* Ir3Si4 (R-3m): HSE06 (remark: doubtful: it includes the strain energy of another functional's geometry) formation enthalpy -0.65 eV per atom
* TaMnSe$_{3}$ (P2$_{1}$/m): r2SCAN+rVV10 (remark: doubtful: it relaxed to a cell whose proportions differ from the given one's by over 8%) near-Fermi-level density of states (DOS, window half-width ≈ 0.2 eV) 0.488 states/eV per atom, maximum local spin moment 4.186 Bohr magnetons
* carbonyl sulfide (COS) (R3m), at 4.5 GPa: GW (G0W0 from r2SCAN) calculated lowest direct bandgap 7.691 eV
* Ti$_{3}$Ba$_{4}$O$_{10}$ (I4/mmm): PBEsol calculated band gap 1.77 eV
* ZrSeTe (I2$_{1}$2$_{1}$2$_{1}$), +1% uniaxial strain along [010]: vdW-DF3-opt2 calculated band gap 1.09 eV
* LaInBi2 (P6/mmm): MACE-MPA-0 (machine-learned potential) volume 33.4 Å^3/atom
* PtCaO$_{3}$ (Cmcm), +1.5% shear strain between [100] and [010]: PBEsol (remark: doubtful: the differences between the cells may be largely numerical noise or rounding) electron effective mass m* 1.03 m_0
* AlSc$_{4}$YN$_{6}$ (P3m1): r²SCAN volume 11.4 Å^3/atom